Crystal & Space group & System & Theory & Result \\
\hline
trigonal NaMgNiIO$_6$ & P312 & - & r2SCAN meta-GGA & CBM effective mass 0.58 m0 \\
Ca2Au6Ga & P-3m1 & - & r2SCAN meta-GGA & product of resistivity and electron mean free path along the least favourable axis 19.2 ×10⁻¹⁶ Ω m² \\
Zr8Fe3Cu & C222 & - & r2SCAN meta-GGA & net spin moment 0.4 μB/atom \\
trigonal AcRhRuO$_6$ & P312 & - & r2SCAN meta-GGA & Rh magnetic moment -0.32 μB; Ru magnetic moment 1.39 μB \\
TiFeIr2 & P4/mmm & - & r2SCAN meta-GGA & average Bader volume per Ti atom 8.5 Å^3; average Bader volume per Fe atom 10.2 Å^3; average Bader volume per Ir atom 18.6 Å^3 \\
monoclinic Ag$_3$Cl$_8$ & C2/m & - & r²SCAN+rVV10 & magnetization 0.043 T; spin polarization at the Fermi level -86 % \\
orthorhombic Mn$_2$Pd$_2$Pt & Immm & - & r2SCAN meta-GGA & product of resistivity and electron mean free path along the least favourable axis 23.5 ×10⁻¹⁶ Ω m² \\
rhombohedral Tl$_2$CaMnBr$_6$ & R-3 & - & r²SCAN+U+rVV10 & Mn-projected spin moment magnitude from a calculation with spin-orbit coupling 4.55 μB \\
rhombohedral SrY$_2$Ir$_9$ & R-3m & - & r2SCAN meta-GGA & ε″ (interband, 0.5 eV) 112; ε″ (interband, 0.75 eV) 62; ε″ (interband, 1 eV) 53; ε″ (interband, 1.25 eV) 41; ε″ (interband, 1.5 eV) 41; ε″ (interband, 2 eV) 31 \\
tetragonal RbAg$_2$PSe$_4$ & I-42m & - & HSE06 hybrid DFT & computed band gap 1.3 eV \\
orthorhombic Pd$_2$Pt$_2$P & Ccc2 & - & r2SCAN meta-GGA & modulus of rigidity 35.0 GPa; E 99.0 GPa; Poisson's ratio 0.41; density ρ 14.2 g/cm³; bulk modulus 193 GPa; A^U 1.0 \\
monoclinic SrAg$_3$Sb$_2$ & C2/m & recoil-free γ-ray resonance absorption by antimony-121 & r²SCAN+rVV10 & mean IS (vs. InSb) 0.50 mm/s \\
orthorhombic CaCu$_2$Zn$_{10}$ & Fmmm & - & r2SCAN meta-GGA & ω$_p$ 5.89 eV; root mean square (RMS) electron velocity on the Fermi surface 7.51 ×10⁵ m/s; electrical resistivity times electron MFP 11.4 ×10⁻¹⁶ Ω m²; lowest plasma frequency ω$_p$ 5.60 eV; maximum Drude plasma frequency 6.31 eV; ρ$_{0λ}$ along the best axis 10.6 ×10⁻¹⁶ Ω m² \\
tetragonal Ba$_2$MgAg$_4$Ga$_3$ & P-4m2 & - & r2SCAN meta-GGA & Ba-5d N(E$_F$) per eV per Ba atom 0.88; Ag-4d N(E$_F$) per eV per Ag atom 0.086; Ga-4s N(E$_F$) per eV per Ga atom 0.055; Ga-4p N(E$_F$) per eV per Ga atom 1.25 \\
ThV2Si2C & P4/mmm & - & r2SCAN meta-GGA & zz component of the Th electric-field-gradient tensor in its principal axis system -31.8 ×10²¹ V/m²; quadrupole asymmetry parameter for thorium 0.00; size of the Th NMR quadrupolar coupling C$_Q$ 2389 MHz; highest Th NQR frequency 717 MHz; zz component of the V electric-field-gradient tensor in its principal axis system -7.44 ×10²¹ V/m²; quadrupole asymmetry parameter for vanadium 0.91 \\
Mg2Ag3Ga4 & C2/m & - & r2SCAN meta-GGA & R at λ = 450 nm 76 %; R at λ = 550 nm 75 %; R at λ = 633 nm 78 %; R at λ = 650 nm 78 % \\
tetragonal FePtO$_4$ & I4$_1$md & - & r²SCAN+U & bandgap calculated with spin–orbit coupling (SOC) 0.00 eV \\
orthorhombic Pt$_3$Cu & Cmmm & - & r2SCAN meta-GGA & ε″ (interband, 0.5 eV) 109; ε″ (interband, 0.75 eV) 59; ε″ (interband, 1 eV) 37; ε″ (interband, 1.25 eV) 28; ε″ (interband, 1.5 eV) 24; ε″ (interband, 2 eV) 18 \\
LaMn4B4 & P2/c & - & r2SCAN meta-GGA & n(La 5d) per atom summed over filled states 2.2; lanthanum 5d band centre (filled states only, Fermi level at zero) -3.28 eV; n(La 4f) per atom summed over filled states 0.2; lanthanum 4f band centre (filled states only, Fermi level at zero) -2.14 eV; n(Mn 3d) per atom summed over filled states 5.7; manganese 3d band centre (filled states only, Fermi level at zero) -2.47 eV \\
monoclinic Ge$_2$SiSe$_6$ & C2/c & - & r²SCAN+rVV10 & CBM effective mass 0.61 m0 \\
tetragonal Ca$_2$MgGa$_4$Al$_3$ & P-4m2 & - & r2SCAN meta-GGA & density of states at the Fermi level 0.19 per eV per atom \\
Np2BrF6 & C2/m & - & r²SCAN+U & net spin moment 0.8 μB/atom \\
tetragonal Sr$_2$Pd$_2$Pt$_2$P$_3$ & I-4m2 & - & r2SCAN meta-GGA & ε″ (interband, 0.5 eV) 26; ε″ (interband, 0.75 eV) 18; ε″ (interband, 1 eV) 25; ε″ (interband, 1.25 eV) 21; ε″ (interband, 1.5 eV) 15; ε″ (interband, 2 eV) 16 \\
HoNiSn & P-62m & - & r2SCAN meta-GGA & average Bader charge of Ho 1.49 e; average Bader charge of Ni -1.00 e; average Bader charge of Sn -0.49 e \\